Calculated properties

CH<sub>3</sub>CH(CH<sub>3</sub>)C(CH<sub>3</sub>)CH<sub>3</sub> on Al/Ru-terminated RuAl(110) by rev-vdW-DF2 (remark: some starts fell apart, so it may be short-lived) => shortest bond from adsorbate C to surface Ru 2.25 Å, shortest bond from adsorbate H to surface Ru 1.74 Å, longest C-C bond length within the adsorbate 1.54 Å, C-H bond length within the adsorbate 1.29 Å